With r2SCAN+rVV10, we obtain for the reaction Si-C + HBr → Si-Br + H-C of one molecule with one Si-C bond in hydrogenated amorphous SiC with 42 atomic percent hydrogen (simulated as Si40C44H60) (one representative 1.88 Å Si–C bond, attacked Si bonded to 4 C, leaving C bonded to 2 H and 2 Si at 107°, 108° and 111° to the bond, before the molecule arrives) (remark: the glass is a bond-switching model) a Bader charge on the attacked Si atom of 2.72 e and a Bader charge on the leaving C atom of -1.46 e.

Calculations on the reaction Si-O + CH3OH → Si-OCH3 + H-O of one molecule with one Si-O bond in amorphous silicon oxycarbide with 9% C and no H (modelled as Si42C10O64) (at one 1.68 Å bond picked for a low product, with the attacked Si bonded to 3 O and 1 C, and the leaving O to 2 Si at an angle of 125° to the bond, with the molecule beside it, before it reacts) with r2SCAN+rVV10 (remark: the glass is a bond-switching model) yield a Bader charge on the attacked Si atom of 3.13 e, a Bader charge on the leaving O atom of -1.62 e, a partial charge (Bader) on the molecule's O of -1.26 e and an atoms-in-molecules (AIM) net charge of the transferred hydrogen of 0.66 e.

With r2SCAN+rVV10, we obtain for the reaction Si-C + HCl → Si-Cl + H-C of one molecule with one Si-C bond in non-crystalline SiCN hydrogenated to 21 at.% H (cell formula Si46N32C26H28) (at one 1.96 Å bond picked for a low transition state and as typical, with the attacked Si bonded to 2 N and 2 C, and the leaving C to 1 H and 3 Si at angles of 106°, 114° and 120° to the bond, with the molecule beside it, before it reacts) (remark: the glass is a bond-switching model) a Bader charge on the attacked Si atom of 2.86 e, a Bader charge on the leaving C atom of -1.97 e, a partial charge (Bader) on the molecule's Cl of -0.43 e and an atoms-in-molecules (AIM) net charge of the transferred hydrogen of 0.37 e.

Calculations on the reaction Si-O + H2S → Si-SH + H-O of one molecule with one Si-O bond in non-crystalline La2Si2O7 (at one 1.58 Å bond picked for a low product, with the attacked Si bonded to 4 O, and the leaving O to 1 Si and 2 La at angles of 103° and 147° to the bond, in the product) with r2SCAN+rVV10 (remark: a learned potential made the glass; other bonds change too; the molecule falls apart with no barrier; the attacked bond doesn't fully break) yield a Bader charge on the attacked Si atom of 3.18 e, a Bader charge on the leaving O atom of -1.52 e, a partial charge (Bader) on the molecule's S of -0.66 e and an atoms-in-molecules (AIM) net charge of the transferred hydrogen of 0.66 e.

Calculations on the reaction Si-H + HCl → Si-Cl + H2 of one molecule with one Si-H bond in Si-rich a-SiN:H with 13 at.% H (Si52N56H16 model) (at one 1.48 Å bond picked for a low transition state, with the attacked Si bonded to 1 H and 3 N, and the leaving H to 1 Si, at the transition state) with r2SCAN+rVV10 (remark: the glass is a bond-switching model) yield a Bader charge on the attacked Si atom of 3.01 e, a Bader charge on the leaving H atom of -0.23 e, a partial charge (Bader) on the molecule's Cl of -0.68 e and an atoms-in-molecules (AIM) net charge of the transferred hydrogen of 0.12 e.

With r2SCAN+rVV10, we obtain for the reaction Si-O + H2 → Si-H + H-O of one molecule with one Si-O bond in densified amorphous SiO2 (at one 1.65 Å bond picked for a low product, with the attacked Si bonded to 4 O, and the leaving O to 2 Si at an angle of 124° to the bond, before the molecule comes) (remark: the glass is a bond-switching model) a Bader charge on the attacked Si atom of 3.25 e and a Bader charge on the leaving O atom of -1.63 e.

With r2SCAN+rVV10, we obtain for the reaction Si-O + HF → Si-F + H-O of one molecule with one Si-O bond in non-crystalline Y2Si2O7 (after reaction at a typical 1.64 Å bond between the Si under attack (4 O neighbors) and the leaving O (2 Si neighbors, bond angle 134°)) (remark: a learned potential made the glass) a Bader charge on the attacked Si atom of 3.23 e, a Bader charge on the leaving O atom of -1.48 e, a partial charge (Bader) on the molecule's F of -0.88 e and an atoms-in-molecules (AIM) net charge of the transferred hydrogen of 0.66 e.

With r2SCAN+rVV10, we obtain for the reaction Si-O + HCl → Si-Cl + H-O of one molecule with one Si-O bond in amorphous SiOCN with 11% H (modelled as Si40O40N18C10H14) (at one 1.63 Å bond picked for a low transition state and for a low product, with the attacked Si bonded to 4 O, and the leaving O to 2 Si at an angle of 144° to the bond, in the product) (remark: the glass is a bond-switching model) a Bader charge on the attacked Si atom of 3.19 e, a Bader charge on the leaving O atom of -1.47 e, a partial charge (Bader) on the molecule's Cl of -0.77 e and an atoms-in-molecules (AIM) net charge of the transferred hydrogen of 0.65 e.